Calculated properties

At the PBEsol level, MgRh6Pt (C2/m) (on the lattice of MgRh6Ni) shows a calculated band gap of 0.00 eV.
At the r²SCAN level, cubic perovskite SrNbO3 (Pm-3m) (+2% biaxial strain in the (001) plane) shows a DOS near EF (about ±0.2 eV) of 0.254 states/eV per atom and an average in-plane normal stress (+ tensile, − compressive) of 7.024 GPa.
At the HSE06 level, ZrWGe (P4/nmm) (remark: doubtful: it includes the strain energy of another functional's geometry) shows an enthalpy of formation of -0.49 eV/atom.
At the HSE06 level, BaSrAl4S8 (C222) (+1% biaxial strain in the (100) plane) shows a mean atomic volume of 25.2 Å3/atom.
At the optPBE-vdW level, Sr2CoN2O8 (C2/m) shows a net spin moment of 0.23 μB/atom.
At the SevenNet-l3i5 (machine-learned potential) level, NaUO4 (R-3m) shows a minimum optical phonon frequency ω_min at the Γ point (imaginary modes negative) of 96.83 1/cm.
At the rev-vdW-DF2 level, Hf4TiSe8Te2 (P3m1) shows a DOS near EF (about ±0.4 eV) of 0.284 states/eV per atom.
According to AM05, Fe5IrSi2 (P-4m2) has a mean atomic volume of 11.2 Å3/atom.
According to HSE06, HfSiC2 (R3m) has a calculated band gap of 1.46 eV.
At the WC level, HfRh3B (Pm-3m) shows a shear modulus (VRH average) of 111.5 GPa, a VRH Young's modulus of 290.5 GPa, a C11 of 439.7 GPa, a C12 of 148.1 GPa, a C44 of 93.11 GPa and a Poisson's ratio (Voigt–Reuss–Hill average) of 0.303.
According to r²SCAN+D3(BJ), CF5NS2 (P-1) (+1% biaxial strain in the (100) plane) has an energy difference ΔE with respect to the unstrained lattice of -0.298 meV/atom and an average in-plane normal stress (+ tensile, − compressive) of 0.203 GPa.
At the r²SCAN level, Sc6MoO12 (R-3) (remark: doubtful) shows a harmonic average of the effective mass of holes over crystal directions of 1.133 m_0.
According to PET-OMAD-S (machine-learned potential), ZrTi2C3 (Immm) (+3.6% shear strain between [100] and [001]) has an energy difference ΔE with respect to the unstrained lattice of 8.509 meV/atom and a shear stress component of 7.029 GPa.
According to PBEsol, Mn4RhPt (F-43m) (remark: not the ground state) has a mean atomic volume of 11.8 Å3/atom.
According to r²SCAN, Mg2BeCd3Te6 (P3m1) (-1% biaxial strain in the (0001) plane) has a harmonic average of the effective mass of holes over crystal directions of 0.344 m_0, an energy difference ΔE with respect to the unstrained lattice of 1.593 meV/atom and an average in-plane normal stress (+ tensile, − compressive) of -0.722 GPa.
At the HSE06 level, MgAlInGeO6 (R3) (on the lattice of MgAlInSnO6) shows a calculated smallest direct gap of 4.369 eV and a harmonic average of the effective mass of holes over crystal directions of 1.966 m_0.